With r2SCAN meta-GGA, we obtain for chalcopyrite CdGeAs2 in I-42d a highest zone-centre vibration of the computed cell of 261.8 cm⁻¹. With PET-MAD-S 1.6 (machine-learned potential), we obtain for Sc2InAlGaN5 in Cm a transverse speed of sound in a polycrystal of 4.526 km/s and an elastic Debye temperature of 682.2 K. Calculations on ordered SnS0.5Se0.5 in C2/m with r2SCAN meta-GGA yield a formation energy of -0.40 eV per atom. With SevenNet-0 (machine-learned potential), we obtain for Ga4GeAs2Se in I-42m a bulk modulus of 47 GPa. With DFT (PBEsol), we obtain for CdSiO3 in Ibam a static dielectric constant of 7.9. With r2SCAN meta-GGA, we obtain for K2AuCuTe2 in P-6m2 a volume of 30.3 Å³ per atom. With r2SCAN+D3(BJ)-ATM, we obtain for Ca3Zn2P4 in C2/m a volume of 20.0 Å³ per atom. With HSE06+D3(BJ), we obtain for ordered In2Se2.5S0.5 in Cm (-1.2% [010] uniaxial strain) a theoretical smallest direct gap of 1.340 eV, an energy relative to the unstrained cell of 1.061 meV/atom and a uniaxial stress, positive in tension of -1.174 GPa.